{"formula": "cadmium(II) telluride", "case": "Cl-P pair (ClTe–PTe), charge 0", "xc": "r2SCAN", "remark": "such values missed their lab check, which had only other elements", "mean initial-state Te 3d binding energy shift of 2 atoms at 6.0 Å from the defect centre, relative to the pristine crystal [eV]": 0.09, "initial-state Te 3d core-level binding energy shift relative to the pristine crystal, averaged over 2 atoms at 6.1 Å from the defect center (lower value of 2 inequivalent site types at that distance) [eV]": -0.11, "Te 3d BE(defective) − BE(pristine), initial state only, single atom, higher-valued of 2 kinds of site at 6.1 Å from the defect centre [eV]": 0.11, "Te 3d initial-state CLS (binding-energy scale, perfect-crystal reference) of one atom at a distance of 6.9 Å from the defect centre [eV]": 0.10, "Te 3d initial-state CLS (binding-energy scale, perfect-crystal reference) of one atom at a distance of 7.0 Å from the defect centre [eV]": -0.12}